First-principles data

DFT (PBEsol) run on CdHgSTe in Pmm2 finished: cell volume per atom = 29 Å3/atom
PET-OMAD-S (machine-learned potential) run on Ru4HfSi3 in Im-3m finished: polycrystalline transverse sound velocity = 3.427 km/s, θD^el = 480.0 K
DFT (r2SCAN) run on Tl2SrPbBr6 in R3 finished: mean electronic dielectric constant ε∞ = 3.633, n∞ (orientational average) = 1.906, signed birefringence (nε − nω) = -0.040
PET-OMat-S (machine-learned potential) run on Pd5Sn in C2/m finished: wavenumber of the lowest-lying optical phonon at the Brillouin zone centre (negative if imaginary) = 96.04 1/cm
DFT (PBEsol) run on Ta5VN6 in P-6 (remark: doubtful) finished: electronic DOS in a window of about ±0.4 eV centered on the Fermi energy = 0.160 states/eV per atom
WC run on ZrAs (zirconium monoarsenide) in P63/mmc, started as NiAs type finished: computed band gap = 0.0 eV
DFT (PBEsol) run on Sr3SnSe4 in Pm-3m finished: cell volume per atom = 29 Å3/atom
DFT (r2SCAN) run on Na2LiAg3C6 in R32, +1.5% uniaxial strain along [11-20] finished: cell length a = 7.157 Å, cell length c = 15.87 Å, theoretical density = 3.134 g/cc, average nearest-neighbor distance ⟨dNN⟩ = 1.749 Å, shortest Na nearest-neighbour distance = 2.577 Å, longest Na bond length in the first coordination shell = 2.594 Å